Ga-Zn-O in the amorphous phase (Ga:Zn at. ratio 1:2), Zn atom (bonded to 4 O; 3.87 Å from the defect) at an O vacancy holding one H (charge -1; as H on metal; the missing O was bonded to 3 Ga; nearest metals Ga at 1.5 Å, Ga at 1.9 Å, Ga at 2.0 Å, Zn at 2.5 Å and Zn at 3.4 Å) by HSE06 on r²SCAN geometries (remark: such values missed their lab check; a learned potential made the glass; it may ionize in a larger cell; metals trap two of the electrons, and in HSE06 such forms are almost never as stable as charge +1) -> C_Q(⁶⁷Zn) -13.5 MHz